ScCu6Si2 (P4/mmm) by r²SCAN => G-modulus 48 GPa, Young's modulus E 129 GPa
Zr5Pb3Si (P63/mcm) by r²SCAN => G-modulus 71 GPa, Young's modulus E 176 GPa
SnNbO4 (Cm) by r²SCAN => G-modulus 61 GPa, Young's modulus E 161 GPa
Sm2(CN2)3 (C2/m) by r²SCAN+rVV10 => G-modulus 41 GPa, Young's modulus E 108 GPa
CuTa2Te4 (C2/m) by r²SCAN => G-modulus 27 GPa, Young's modulus E 71 GPa
CsAlO2 (Fd-3m) by r²SCAN+rVV10 => G-modulus 53 GPa, Young's modulus E 137 GPa
MoSb2Se (P21/c) by r²SCAN+rVV10 => G-modulus 32 GPa, Young's modulus E 80 GPa
Na4RuO4 (I4/m) by r²SCAN => G-modulus 31 GPa, Young's modulus E 78 GPa
BaRu2Ge2 (Fddd) by r²SCAN => G-modulus 39 GPa, Young's modulus E 104 GPa
Ti3Cu4Ga4 (Immm) by r²SCAN => G-modulus 78 GPa, Young's modulus E 196 GPa
Sc3AsS (Pnma) by GGA-PBEsol => G-modulus 64 GPa, Young's modulus E 158 GPa
LaWO4 (P2/c) by r²SCAN+U => G-modulus 56 GPa, Young's modulus E 149 GPa
kesterite copper cadmium germanium selenide by r²SCAN => G-modulus 25 GPa, Young's modulus E 65 GPa
HfZr3N (Pmn21) by r²SCAN => G-modulus 64 GPa, Young's modulus E 165 GPa
SmBi3O6 (Ia-3) by r²SCAN => G-modulus 21 GPa, Young's modulus E 60 GPa
Zr3Ga3C5 (P63/mmc) by r²SCAN => G-modulus 148 GPa, Young's modulus E 353 GPa
Ga2SnS (I-42d) by r²SCAN => G-modulus 28 GPa, Young's modulus E 72 GPa
D022 vanadium trialuminide by r²SCAN => G-modulus 111 GPa, Young's modulus E 260 GPa
YTh2 (P-6m2) by r²SCAN => G-modulus 33 GPa, Young's modulus E 81 GPa
Er3CuAl3Sn2 (P-62m) by r²SCAN => G-modulus 49 GPa, Young's modulus E 123 GPa
YPt3Al2 (P63/mmc) by r²SCAN => G-modulus 72 GPa, Young's modulus E 186 GPa
Sr3AlAs3 (Cmce) by r²SCAN => G-modulus 26 GPa, Young's modulus E 66 GPa
Na4NpO5 (I4/m) by r²SCAN+U => G-modulus 40 GPa, Young's modulus E 96 GPa
perovskite calcium hafnium sulfide by r²SCAN => G-modulus 45 GPa, Young's modulus E 113 GPa
GdCo3B2 (P6/mmm) by r²SCAN => G-modulus 134 GPa, Young's modulus E 330 GPa
CaLa5Sn3 (P63/mcm) by r²SCAN => G-modulus 25 GPa, Young's modulus E 63 GPa
Ta4Nb2C5 (C2/m) by GGA-PBEsol => G-modulus 183 GPa, Young's modulus E 451 GPa
Cu12VAs3S16 (R3c) by r²SCAN => G-modulus 35 GPa, Young's modulus E 91 GPa
V2W4Mo3 (I4/mmm) by r²SCAN => G-modulus 108 GPa, Young's modulus E 286 GPa
V2FeGe (P42/mmc) by r²SCAN => G-modulus 97 GPa, Young's modulus E 245 GPa
B2 ScAu by r²SCAN => G-modulus 42 GPa, Young's modulus E 112 GPa
Sc2Ir3Al (Cmmm) by r²SCAN => G-modulus 101 GPa, Young's modulus E 260 GPa